Computed values

At the mBJ level, triclinic Ge<sub>3</sub>Se<sub>4</sub>O<sub>2</sub> (P1, #1) (+2.4% biaxial (010) strain at constant perpendicular cell length) shows a calculated direct band gap of 2.158 eV.